First-principles data

MgZn$_2$O$_3$ (magnesium zinc oxide) (I$\bar{4}$m2, #119), under biaxial strain of -2% in the (001) plane by r²SCAN => lattice parameter a 3.172 Å, unit-cell parameter c 13.97 Å, density 4.798 g cm⁻³, mean distance to the closest neighbouring atom 1.963 Å, minimum first-shell coordination distance d$_{min}$ of O 1.954 Å, longest O bond length in the first coordination shell 1.976 Å
CdPb$_2$S$_3$ (cadmium lead sulfide) (Immm, #71) by r²SCAN => lattice parameter a 4.055 Å, cell parameter along the b axis 5.894 Å, unit-cell parameter c 12.32 Å, density 7.029 g cm⁻³, mean distance to the closest neighbouring atom 2.803 Å, minimum first-shell coordination distance d$_{min}$ of S 2.726 Å
B3 beryllium selenide, under biaxial strain of +2.4% in the (111) plane by r²SCAN => lattice parameter a 5.235 Å, density 4.077 g cm⁻³, mean distance to the closest neighbouring atom 2.235 Å, minimum first-shell coordination distance d$_{min}$ of Se 2.235 Å, longest Se bond length in the first coordination shell 2.277 Å, strain along the (111) plane normal -0.904 %; vs measured: unstrained BeSe (sphalerite, F-43m): a = 5.13 Å, density 4.315 g/cm³
AgMnAlTe3 (P1) by r²SCAN => lattice parameter a 4.376 Å, cell parameter along the b axis 6.402 Å, unit-cell parameter c 7.686 Å, density 5.109 g cm⁻³, mean distance to the closest neighbouring atom 2.659 Å